Computed values

crystal & symmetry & method & remark & magnetization M [μB/atom] \\
\hline
cadmium sulphate & No. 63 & r²SCAN+D4 & - & 0.00 \\
niobium monotelluride & No. 59 & r²SCAN+rVV10 & - & 0.00 \\
sodium niobium tungsten boride (NaNbWB₆) & No. 160 & DFT-r2SCAN & - & 0.00 \\
VGa₄ intermetallic & No. 229 & DFT-PBEsol & the magnetic order is undecided & 0.00 \\
TiTa6W & R3m & r²SCAN+rVV10 & - & 0.00 \\
Ti₃Rh₅ intermetallic & No. 11 & DFT-r2SCAN & - & 0.00 \\
MoSe₂O₇ & No. 1 & r²SCAN+rVV10 & - & 0.00 \\
sodium gold iodide (NaAuI₂) & No. 59 & DFT-HSE06 & - & 0.00 \\
Zn2GeO4 & P4122 & DFT-r2SCAN & - & 0.00 \\
Mo₃Re₃Si₂B & No. 189 & DFT-r2SCAN & - & 0.00 \\
sulvanite Cu₃NbTe₄ & No. 215 & r²SCAN+rVV10 & - & 0.00 \\
BaBC₇ & No. 187 & DFT-PBEsol & - & 0.00 \\